{"compound": "Mn2NiCu2", "space_group": "I4/mmm, tetragonal", "method": "r²SCAN", "volume [A^3/atom]": 12.6}
{"compound": "jacutingaite-type HgPd2Se3", "method": "r²SCAN", "modulus of rigidity (G) [GPa]": 21, "elastic modulus [GPa]": 56}
{"compound": "Y2Sn5", "space_group": "Pmmn, orthorhombic", "method": "r²SCAN", "mass density [g/cc]": 6.90, "formation energy ΔEcp relative to the most competing phases [meV per atom]": -1, "cohesive energy (E_coh) [eV/atom]": 4.05, "DOS at EF [per eV per atom]": 0.38}
{"compound": "TaRe3Al4", "space_group": "P4mm, tetragonal", "method": "r²SCAN", "formation energy from the elements [eV/atom]": -0.36}
{"compound": "BaInSe2Cl", "space_group": "Pmc2_1, orthorhombic", "method": "r2SCAN+rVV10", "magnetization M [Bohr magnetons per atom]": 0.00}
{"compound": "Mg2MnO3", "space_group": "P-3m1", "method": "r2SCAN+U", "theoretical bandgap energy [eV]": 3.22}
{"compound": "pyrite-type PbO2", "method": "r2SCAN+rVV10", "formation energy from the elements [eV/atom]": -1.01, "measured": "PbO2 (tetragonal, P42/mnm): formation enthalpy = -277.4 kJ/mol (298 K)"}
{"compound": "FeTiI4", "space_group": "P-3m1, trigonal", "system": "double counting: fixed, kelvin: 600", "method": "PBEsol+DMFT at 600 K with a fixed double counting, paramagnetic", "maximum persistent local magnetic moment along one axis in the paramagnetic state (DMFT) [Bohr magnetons]": 3.5, "largest single-axis instantaneous local moment from dynamical mean-field theory [Bohr magnetons]": 3.58}